First-principles data

- ScSi2TaO8 (space group I-4, tetragonal), neutral O vacancy (site 1 of 2), 48-atom cell, chemical potentials of the pure elements: hybrid DFT (HSE06) formation energy 5.8 eV
- ordered Nb2In0.5Ga0.5C (space group P-6m2, hexagonal), neutral Nb interstitial, 32-atom cell, chemical potentials of the pure elements: MACE-MPA-0 (machine-learned potential) formation energy 1.2 eV
- FePSe (space group P21/c, monoclinic), neutral P vacancy, 48-atom cell, chemical potentials of the pure elements: DFT-PBEsol (remark: doubtful) formation energy 3.2 eV
- Y4AsSe3 (space group Pm-3m), neutral As interstitial, 32-atom cell, from the pure elements: PET-OMat-S (machine-learned potential) formation energy 2.7 eV
- HfZrCGe (space group P-6m2, hexagonal), neutral Hf vacancy, 32-atom cell, chemical potentials of the pure elements: hybrid DFT (HSE06) (remark: doubtful: it includes the strain energy of another functional's geometry) formation energy 4.8 eV
- EuAg4In8 (space group C2/m, monoclinic), neutral In vacancy (site 3 of 4), 26-atom cell, chemical potentials of the pure elements: DFT-PBEsol formation energy 0.2 eV
- Ba2CuWO6 (space group I4/mmm), neutral O vacancy (5-fold site), 30-atom cell, from the pure elements: r2SCAN+D3(BJ) (remark: doubtful: it includes the strain energy of another functional's geometry) formation energy 4.0 eV
- ScIn2N3 (space group P3m1, trigonal), neutral In vacancy (site 2 of 2), 24-atom cell, chemical potentials of the pure elements: DFT (r2SCAN) formation energy 6.2 eV
- ordered CdSe0.5Te0.5 (space group Cm, monoclinic), neutral Te vacancy (site 2 of 2), 32-atom cell, chemical potentials of the pure elements: r2SCAN+SOC (remark: doubtful: it includes the strain energy of another functional's geometry) formation energy 2.6 eV
- TiMo7 (space group P4/mmm, tetragonal), neutral antisite Mo on the Ti sublattice, Ti-rich environment, 32 atoms per supercell: DFT-PBEsol formation energy 0.7 eV
- Ge2Si (space group Cm, monoclinic), neutral Ge vacancy (site 4 of 8), Ge-rich environment, 72 atoms per supercell: optB88-vdW (remark: doubtful: it includes the strain energy of another functional's geometry) formation energy 1.7 eV
- Au2Ga2Sb (space group P63/mmc), neutral Sb-on-Au antisite, 30-atom cell, from the pure elements: PET-MAD-S 1.6 (machine-learned potential) formation energy 1.2 eV